DFT results

According to r2SCAN+rVV10, Al2Mg2Ca3Li2N6(10-2) surface in P2_1/c, #14 has a surface formation energy of 1.16 J/m^2.
According to DFT-r2SCAN, NiAs-type PtSb(10-11) surface has a surface formation energy of 0.78 J/m^2.
According to DFT-r2SCAN, YLaO3(010) surface in Cm, #8 has a surface formation energy of 1.19 J/m^2.
At the r2SCAN+rVV10 level, the (01-13) surface of Fr2Au in P-3m1 shows a surface formation energy of 0.14 J/m^2.